DFT results

HSE06 on r2SCAN geometries gives a Ga atom (neighbours O at 1.88, 1.90, 1.93 and 1.99 Å; H at 1.67 Å; nearest metal Zn at 2.93 Å; 1.67 Å from the defect) at interstitial H (charge -1; as H on metal; nearest metals Ga at 1.7 Å, Ga at 2.0 Å, Zn at 2.9 Å, Ga at 2.9 Å and Ga at 3.4 Å) in low-density a-InGaZnO₄ (ρ = 5.53 g/cm³) (remark: such values missed their lab check; a learned potential made the glass; usually not the lowest form at this charge; includes a lasting rearrangement of the glass; the sign means little, as η is near 1) a ⁷¹Ga QCC (C_Q) of 13.0 MHz and an EFG tensor asymmetry of 0.88.